First-principles data

[HSE06] chalcopyrite ZnSnP2 (space group I-42d), +2% biaxial strain in the (110) plane: volume = 23.4 Å³ per atom
[rVV10] cubic Kr (space group Fm3̄m), under 6 GPa: optical transition energy (median) = 12.11 eV
[r²SCAN] tetragonal RbGeO (space group I4/mmm): cell parameter a = 4.065 Å, cell parameter along the c axis = 19.27 Å, crystal density = 3.631 g cm⁻³, average nearest-neighbor distance = 2.141 Å, smallest first-neighbour distance of germanium = 1.763 Å, distance from germanium to the furthest atom in its first coordination sphere = 1.763 Å
[r2SCAN+D3(BJ)] C23H11F5O2S2 (space group P-1), at 1 GPa (remark: doubtful: the cell isn't fully relaxed): lowest optical phonon frequency at Γ (imaginary shown as negative) = 38.63 1/cm
[optB88-vdW] orthorhombic Ti₄CN (space group Cmmm) (remark: doubtful: it includes the strain energy of another functional's geometry): ΔHf = -1.19 eV atom⁻¹
[MACE-MPA-0 (machine-learned potential)] tetragonal Ba₂Au₄GaGe₃ (space group P4̄m2): lowest optical phonon frequency at Γ (imaginary shown as negative) = 29.01 1/cm
[EV93] Cs2SiS3 (space group C2/m), +1% uniaxial strain along [100]: electron effective mass m* = 1.54 m0
[SevenNet-l3i5 (machine-learned potential)] rhombohedral Cd₂HgZn₂Se₅ (space group R3m): bulk modulus K = 48 GPa